HfZrO4 in Pc, Si on Hf's site next to a vacancy of O, on the O site with 2 Hf + 1 Zr neighbours at a mean 2.11 Å, net spin 0 μB at charge 0 and 1 μB at charge -1, in a metastable form at charge -1
functional: HISS
remark: it has rearranged away from the named sites; such values missed their lab check
vertical absorption energy for exciting an electron from the defect at charge -1 to the conduction band: 1.69 eV

A-lanthanum sesquioxide, substitutional Ge impurity at the La site, net spin 0 μB at charge +1 and 1 μB at charge 0
functional: r2SCAN meta-GGA
remark: one charge is never the lowest (negative U); such energies were too low in their lab check
vertical absorption energy for exciting an electron from the defect at charge 0 to the conduction band: 2.90 eV

baddeleyite-type hafnium(IV) oxide, defect pair of a substitutional Ca impurity at the Hf site and H at an interstitial site, net spin 1 μB at charge 0 and 0 μB at charge -1
functional: r2SCAN meta-GGA
remark: one charge is never the lowest (negative U); the host also self-traps holes; such energies were too low in their lab check
vertical photoionisation energy for hole release from charge state 0: 1.10 eV

wurtzite beryllium monoxide, substitutional F impurity at the O site, net spin 1 μB at charge -2 and 0 μB at charge -3, in a metastable form at charge -2
functional: DD-r2SCAN
remark: it has rearranged away from the named sites; one charge is never the lowest (negative U); such values missed their lab check
vertical absorption energy for exciting an electron from the defect at charge -3 to the conduction band: 4.53 eV
vertical emission energy for radiative capture of a hole by the defect in charge state -3: 7.19 eV

rutile titanium(IV) oxide in No. 136, substitutional Ru impurity at the Ti site, net spin 1 μB at charge +3 and 2 μB at charge +2
functional: HISS
remark: depends on the cell's size; the host also self-traps holes; such values missed their lab check
vertical photoionisation energy for hole release from charge state +3: 1.37 eV

rhombohedral lanthanum aluminium oxide, substitutional Sb impurity at the Al site, net spin 0 μB at charge +2 and 1 μB at charge +1
functional: HISS
remark: one charge is never the lowest (negative U); such values missed their lab check
vertical absorption energy for exciting an electron from the defect at charge +1 to the conduction band: 2.15 eV
vertical emission energy for radiative capture of a hole by the defect in charge state +1: 4.01 eV

diamond cubic Si in Fd-3m, Bi on Si's site next to interstitial F, net spin 0 μB at charge +2 and 1 μB at charge +1
functional: HSE06 hybrid DFT
remark: one charge is never the lowest (negative U); the pair isn't bound at some charges; such energies were too low in their lab check
vertical absorption energy for exciting an electron from the defect at charge +1 to the conduction band: 0.55 eV
vertical emission energy for radiative capture of a hole by the defect in charge state +1: 0.59 eV

α-aluminum(III) oxide in No. 167, substitutional Si impurity at the Al site, net spin 0 μB at charge -1 and 1 μB at charge -2
functional: HSE06 hybrid DFT
remark: it has rearranged away from the named sites; such energies were too low in their lab check
vertical absorption energy for exciting an electron from the defect at charge -2 to the conduction band: 2.62 eV
vertical emission energy for radiative capture of a hole by the defect in charge state -2: 5.50 eV

β-gallium sesquioxide in No. 12, substitutional Au impurity at the Ga site, on the Ga site with 6 O neighbours at a mean 2.00 Å, net spin 1 μB at charge -1 and 0 μB at charge -2
functional: DD-r2SCAN
remark: it has rearranged away from the named sites; such values missed their lab check
vertical absorption energy for exciting an electron from the defect at charge -2 to the conduction band: 2.95 eV

monoclinic ZrO2 in P21/c, N on O's site, on the O site with 4 Zr neighbours at a mean 2.21 Å, net spin 1 μB at charge 0 and 0 μB at charge -1, in a metastable form at charge 0
functional: r2SCAN meta-GGA
remark: one charge is never the lowest (negative U); the host also self-traps holes; such energies were too low in their lab check
vertical photoionisation energy for hole release from charge state 0: 1.85 eV

zinc-blende cadmium(II) telluride, substitutional Re impurity at the Cd site, net spin 0 μB at charge +1 and 1 μB at charge 0, in a metastable form at charge 0
functional: r2SCAN meta-GGA
remark: a lower electronic state was found; such energies were too low in their lab check
vertical absorption energy for exciting an electron from the defect at charge 0 to the conduction band: 0.28 eV
vertical emission energy for radiative capture of a hole by the defect in charge state 0: 0.89 eV

calcium difluoride in No. 225, substitutional La impurity at the Ca site, net spin 1 μB at charge 0 and 0 μB at charge -1, in a metastable form at charge -1
functional: HISS
remark: a lower electronic state was found; such values missed their lab check
vertical absorption energy for exciting an electron from the defect at charge -1 to the conduction band: 1.52 eV
vertical emission energy for radiative capture of a hole by the defect in charge state -1: 9.08 eV